Computed values

crystal & system & theory & remark & E_elec(RC) rel. to isolated reactants [kJ/mol] & electronic energy change from the separated reactants to the first transition state (forming the Sc-O bond) [kJ/mol] & first-intermediate electronic energy (after the metal binds a new group other than water, before bond cleavage) referenced to the reactants at infinite separation [kJ/mol] & electronic energy of TS2 (H transfer) relative to the separated reactants [kJ/mol] & electronic energy of the second reaction intermediate referenced to the free reactants (before bond cleavage, metal bearing a new non-water ligand) [kJ/mol] & electronic energy of TS3 (Sc–N bond cleavage and H transfer) relative to separated reactants [kJ/mol] \\
\hline
aqueous cleavage of the Sc-N bond of Sc(OH)2(H2O)-NHSc(OH)2(H2O) (a cluster model of ScN) by H2O2 (keeping its O-O bond) & 3 additional explicit waters, etchant concentration 1 mol/L, via initial coordination of the entering group to the metal & ωB97M-V/SMD//B3LYP-D4 & this method missed its lab check; includes the metal's uptake of water; the metal may hold too few waters; forms with a further bridge, which can be much lower, were left out & -136.9 & -129.8 & -151.3 & -144.6 & -154.7 & -104.0 \\